{"compound": "beta-Si3N4", "space_group": "P63/m", "system": "Sn on Si's site, charge -1, spin 1/2, about Cs symmetry, nucleus: N with 2 Si at 1.68 Å and 1 Sn at 2.03 Å, 2.03 Å from the atom with the most spin", "method": "PBEsol on HSE06 geometries", "remark": "this charge is never the stable one", "isotropic ¹⁴N hyperfine coupling a [MHz]": 52.0, "axial ¹⁴N hyperfine coupling b (A∥ = a + 2b) [MHz]": 7.90, "quadrupole coupling eQVzz/h of ¹⁴N [MHz]": -1.65, "net spin on the atom (in its Voronoi cell) [electrons]": 0.157}
{"compound": "α-GaN", "system": "Sb-for-Ga substitution, charge +1, spin 1/2, about C3v symmetry, nucleus: N with 3 Ga at 1.96 Å and 1 Sb at 2.12 Å, with the most spin", "method": "r2SCAN on HSE06 geometries", "remark": "in a test radical the isotropic part was over 25% off the all-electron value", "isotropic ¹⁴N hyperfine coupling a [MHz]": 88.7, "axial ¹⁴N hyperfine coupling b (A∥ = a + 2b) [MHz]": 9.79}
{"compound": "wurtzite AlN", "system": "N interstitial, charge +1, spin 1, about Cs symmetry, nucleus: N with 1 N at 1.27 Å and 2 Al at 1.90 to 1.92 Å, part of the defect and with the most spin, mean of 2 alike", "method": "HSE06", "isotropic ¹⁴N hyperfine coupling a [MHz]": 10.2, "axial ¹⁴N hyperfine coupling b (A∥ = a + 2b) [MHz]": 12.7, "quadrupole coupling eQVzz/h of ¹⁴N [MHz]": -1.60, "field-gradient asymmetry η": 0.14, "net spin on the atom (in its Voronoi cell) [electrons]": 0.821, "net s spin on the atom (in its PAW sphere) [electrons]": 0.017}